Simulation summary

C12H14N6O (Cc, no. 9)
functional: r2SCAN + SOC
hole-band spin splitting: 0.00 meV
spin-orbit-induced spin splitting in the conduction band: 0.00 meV

Rb2CaPuO6 (Fm-3m)
functional: r2SCAN + SOC
hole-band spin splitting: 0.00 meV
valence-band spin-splitting constant: 0.00 eV Å
spin-orbit-induced spin splitting in the conduction band: 0.00 meV
conduction-band spin-splitting coefficient α: 0.00 eV Å

Ba2ZnSc(BO3)3 (P-1, no. 2)
functional: r2SCAN + SOC
hole-band spin splitting: 0.00 meV
valence-band spin-splitting constant: 0.00 eV Å
spin-orbit-induced spin splitting in the conduction band: 0.00 meV
conduction-band spin-splitting coefficient α: 0.00 eV Å

strontium disulfide (C2/c, no. 15)
functional: r2SCAN + SOC
hole-band spin splitting: 0.00 meV
valence-band spin-splitting constant: 0.00 eV Å
spin-orbit-induced spin splitting in the conduction band: 0.00 meV
conduction-band spin-splitting coefficient α: 0.00 eV Å

WO2(SeO3) (Cc, no. 9)
functional: r2SCAN + SOC
hole-band spin splitting: 8 meV
spin-orbit-induced spin splitting in the conduction band: 8 meV
conduction-band spin-splitting coefficient α: 0.10 eV Å

KAs2Se4 (P-1, no. 2)
functional: r2SCAN + SOC
hole-band spin splitting: 0.00 meV
valence-band spin-splitting constant: 0.00 eV Å
spin-orbit-induced spin splitting in the conduction band: 0.00 meV
conduction-band spin-splitting coefficient α: 0.00 eV Å

C18H16N14O2Zn (P-1, no. 2)
functional: r2SCAN + SOC
hole-band spin splitting: 0.00 meV
valence-band spin-splitting constant: 0.00 eV Å
spin-orbit-induced spin splitting in the conduction band: 0.00 meV
conduction-band spin-splitting coefficient α: 0.00 eV Å

lithium thallium cadmium oxide (LiTlCdO3) (P21/m, no. 11)
functional: r2SCAN + SOC
hole-band spin splitting: 0.00 meV
valence-band spin-splitting constant: 0.00 eV Å
spin-orbit-induced spin splitting in the conduction band: 0.00 meV
conduction-band spin-splitting coefficient α: 0.00 eV Å

barium calcium gallium phosphide (Ba2CaGa2P4) (C2/m, no. 12)
functional: r2SCAN + SOC
hole-band spin splitting: 0.00 meV
valence-band spin-splitting constant: 0.00 eV Å
spin-orbit-induced spin splitting in the conduction band: 0.00 meV
conduction-band spin-splitting coefficient α: 0.00 eV Å

calcium scandium niobium oxide (Ca2ScNbO6) (C2/m, no. 12)
functional: r2SCAN + SOC
hole-band spin splitting: 0.00 meV
valence-band spin-splitting constant: 0.00 eV Å
spin-orbit-induced spin splitting in the conduction band: 0.00 meV
conduction-band spin-splitting coefficient α: 0.00 eV Å

palladium tetrafluoride (P2/c, no. 13)
functional: r2SCAN + SOC
hole-band spin splitting: 0.00 meV
valence-band spin-splitting constant: 0.00 eV Å
spin-orbit-induced spin splitting in the conduction band: 0.00 meV
conduction-band spin-splitting coefficient α: 0.00 eV Å

potassium phosphide (K3P11) (Pbcn, no. 60)
functional: r2SCAN + SOC
hole-band spin splitting: 0.00 meV
valence-band spin-splitting constant: 0.00 eV Å
spin-orbit-induced spin splitting in the conduction band: 0.00 meV
conduction-band spin-splitting coefficient α: 0.00 eV Å